Simulation summary

Crystal; Space group; Method; Energy above the convex hull [meV per atom]; E_coh [eV atom⁻¹]; D_calc [g/cm^3]; Formation energy per atom including spin-orbit coupling [eV atom⁻¹]
LiTlZnBr4; P21/m; r²SCAN+rVV10; 34; 2.83; 4.96; -1.150